| compound | symmetry | method | remark | result |
|---|---|---|---|---|
| Ba₄MnTaO₈ | No. 65 | r2SCAN+U | without LO-TO splitting | maximum zone-center phonon frequency (no LO-TO splitting) 765 cm-1 |
| double perovskite Ba₂ScSbO₆ | - | r²SCAN | - | electronic part of the relative permittivity (ε_el) 4.20; ionic permittivity 16.0; index of refraction (n) 2.05; birefringence magnitude 0.000; sub-gap reflectivity R 0.118; clamped-ion polarisability 17.1 Å³ per formula unit |